DFT results

Within MACE-MPA-0 (machine-learned potential), Nb4MoC2N3 (P-6m2, no. 187) is found to have a modulus of rigidity (Hill average) of 141.3 GPa, a VRH Young's modulus of 378.2 GPa, a stiffness matrix element C11 of 608.8 GPa, a stiffness matrix element C12 of 271.9 GPa, a stiffness matrix element C13 of 262.1 GPa and a stiffness matrix element C33 of 691.5 GPa.

Experimentally, CuI (sphalerite, F-43m) at ambient pressure has a C11 of 45.1 GPa, a C12 of 30.7 GPa and a C44 of 18.2 GPa. Within DFT-PBEsol, gamma-copper(I) iodide (0.5 GPa) is found to have a modulus of rigidity (Hill average) of 16.56 GPa, a VRH Young's modulus of 45.02 GPa, a stiffness matrix element C11 of 66.00 GPa, a stiffness matrix element C12 of 46.90 GPa and a stiffness matrix element C44 of 23.95 GPa.

In2Ga2PSb3 (Cm) was studied in SevenNet-l3i5 (machine-learned potential), where its modulus of rigidity (Hill average) equals 19.44 GPa, its VRH Young's modulus equals 50.08 GPa, its Poisson's ratio (Voigt–Reuss–Hill average) equals 0.288, its Vickers hardness HV from an empirical formula equals 2.935 GPa, its vL (polycrystal) equals 3.537 km s⁻¹ and its vt (polycrystal) equals 1.930 km s⁻¹.

Within MACE-MPA-0 (machine-learned potential), Ta2Ti3Ge (R-3m) is found to have a modulus of rigidity (Hill average) of 43.02 GPa, a VRH Young's modulus of 115.9 GPa, a stiffness matrix element C11 of 159.4 GPa, a stiffness matrix element C12 of 96.09 GPa, a stiffness matrix element C13 of 108.2 GPa and a stiffness matrix element C33 of 212.1 GPa.

Within DFT-PBEsol, HgAg2SiTe4 (I-42m, no. 121) is found to have a modulus of rigidity (Hill average) of 14.72 GPa, a VRH Young's modulus of 40.08 GPa, a stiffness matrix element C11 of 60.96 GPa, a stiffness matrix element C12 of 41.15 GPa, a stiffness matrix element C13 of 43.06 GPa and a stiffness matrix element C33 of 58.71 GPa.

BaPtAs2 (P2/m, no. 10) was studied in MACE-MPA-0 (machine-learned potential), where its modulus of rigidity (Hill average) equals 22.86 GPa, its VRH Young's modulus equals 59.82 GPa, its Poisson's ratio (Voigt–Reuss–Hill average) equals 0.309, its vL (polycrystal) equals 3.295 km s⁻¹, its vt (polycrystal) equals 1.734 km s⁻¹ and its Debye temperature from elastic wave velocities equals 194.0 K.

Within PET-OMat-S (machine-learned potential), Zr3CoNi2Al3 (P-62m, no. 189) is found to have a modulus of rigidity (Hill average) of 54.65 GPa, a VRH Young's modulus of 144.0 GPa, a stiffness matrix element C11 of 200.6 GPa, a stiffness matrix element C12 of 78.16 GPa, a stiffness matrix element C13 of 117.0 GPa and a stiffness matrix element C33 of 159.6 GPa.

MgAu2ZnAl (P3m1, no. 156) was studied in SevenNet-0 (machine-learned potential), where its modulus of rigidity (Hill average) equals 12.48 GPa, its VRH Young's modulus equals 35.69 GPa, its stiffness matrix element C11 equals 108.2 GPa, its stiffness matrix element C12 equals 68.21 GPa, its stiffness matrix element C13 equals 68.62 GPa and its stiffness matrix element C33 equals 136.9 GPa.

Rb4BeAs2 (R-3m, no. 166) was studied in SevenNet-l3i5 (machine-learned potential), where its modulus of rigidity (Hill average) equals 4.74 GPa, its VRH Young's modulus equals 12.68 GPa, its stiffness matrix element C11 equals 21.98 GPa, its stiffness matrix element C12 equals 11.40 GPa, its stiffness matrix element C13 equals 5.60 GPa and its stiffness matrix element C33 equals 27.59 GPa.

NiPd3In8 (Pm-3m, no. 221) was studied in DFT-PBEsol, where its modulus of rigidity (Hill average) equals 31.98 GPa, its VRH Young's modulus equals 86.02 GPa, its highest zone-center phonon frequency of the computed cell equals 183.2 cm⁻¹, its E_mix (ref. PdIn2 and NiIn2, both Fm-3m) equals 1.620 meV per atom, its Poisson's ratio (Voigt–Reuss–Hill average) equals 0.345 and its vL (polycrystal) equals 3.962 km s⁻¹.

Within PET-OMat-S (machine-learned potential), Sr4N2HI (R-3m, no. 166) is found to have a modulus of rigidity (Hill average) of 27.00 GPa, a VRH Young's modulus of 65.19 GPa, a stiffness matrix element C11 of 85.20 GPa, a stiffness matrix element C12 of 24.27 GPa, a stiffness matrix element C13 of 14.48 GPa and a stiffness matrix element C33 of 63.10 GPa.

Within PET-OMAD-S+D3(BJ) (machine-learned potential), Hf3SSe5 (P31m) is found to have a modulus of rigidity (Hill average) of 32.48 GPa, a VRH Young's modulus of 77.93 GPa, a stiffness matrix element C11 of 114.8 GPa, a stiffness matrix element C12 of 22.93 GPa, a stiffness matrix element C13 of 15.66 GPa and a stiffness matrix element C33 of 66.24 GPa.